Simulation summary

crystal & space group & theory & result \\
\hline
Ti8Mo2CoNi & I4/mmm & PBEsol & near-Fermi-level density of states (DOS, window half-width ≈ 0.4 eV) 1.370 states/eV per atom \\
RhNbSb & F-43m, #216 & PBEsol+SOC & near-Fermi-level density of states (DOS, window half-width ≈ 0.4 eV) 1.178 states/eV per atom; max. atomic spin moment ms 0.000 Bohr magnetons \\
GaAl2La3Ca3Si3 & C2, #5 & r²SCAN & near-Fermi-level density of states (DOS, window half-width ≈ 0.4 eV) 0.499 states/eV per atom; highest Γ-point phonon frequency of the simulation cell 334.7 cm-1; enthalpy of mixing ΔH_mix from the Amm2 end members CaLaGaSi and CaLaAlSi 0.986 meV per atom \\
Sn7Pd5 & I4mm, #107 & PBEsol & near-Fermi-level density of states (DOS, window half-width ≈ 0.4 eV) 0.387 states/eV per atom \\
RuNb11 & Immm, #71 & r²SCAN & near-Fermi-level density of states (DOS, window half-width ≈ 0.4 eV) 1.079 states/eV per atom \\
Ti3MoWAl & I4/mmm & PBEsol & near-Fermi-level density of states (DOS, window half-width ≈ 0.4 eV) 1.003 states/eV per atom; G_VRH 57.72 GPa; E_Hill 154.5 GPa; highest Γ-point phonon frequency of the simulation cell 336.7 cm-1; enthalpy of mixing ΔH_mix from the P4/mmm end members Ti3Mo2Al and Ti3W2Al 2.151 meV per atom; Hill-averaged Poisson ratio 0.338 \\
Co2Al2Si & C2/m & N12 & near-Fermi-level density of states (DOS, window half-width ≈ 0.4 eV) 0.583 states/eV per atom \\
Zr2FeZn3 & R-3m & optB86b-vdW & near-Fermi-level density of states (DOS, window half-width ≈ 0.4 eV) 0.930 states/eV per atom; max. atomic spin moment ms 1.598 Bohr magnetons \\